DFT results

[r²SCAN+SOC] Ba1 Ca3 Sr2 in P4/mmm, No. 123: near-Fermi-level density of states (DOS, window half-width ≈ 0.4 eV) = 1.411 states/eV per atom
[hybrid DFT (HSE06)] La1 O6 Sb1 Zr1 (11-20) in P312, No. 149, 5.4 Å film: CBM depth below vacuum = 3.22 eV
[RS-DDH] InAl7N8 in Pm: theoretical largest E_g near the Fermi energy = 4.464 eV, theoretical E_LUMO − E_HOMO = 4.464 eV
[hybrid DFT (HSE06)] Mn1 Pt2 Se6, sheet: valence band maximum below the vacuum level = 5.80 eV
[MS-PBEl] Au1 Ta2 in Fmmm, No. 69 (remark: doubtful: it includes the strain energy of another functional's geometry): ΔE_f = -0.15 eV/atom
[hybrid DFT (HSE06)] Ca2 Pd1 Pt1 in Fm-3m, No. 225: theoretical band gap E_g = 0.00 eV
[SevenNet-l3i5+D3(BJ) (machine-learned potential)] Be1 Mg1 Se2 in I-42d, No. 122: B_0 = 64 GPa
[MACE-MPA-0 (machine-learned potential)] Ta3Al2C in P4132, Ge substituting for C, 1 in 4: substitutional energy = 3.14 eV